DFT results

When calcium magnesium oxide (Ca3MgO4) [Pm-3m] is calculated with LDA (remark: doubtful: it includes the strain energy of another functional's geometry), the ΔE_mix vs. Fm-3m CaO and Fm-3m MgO is 101.8 meV/atom.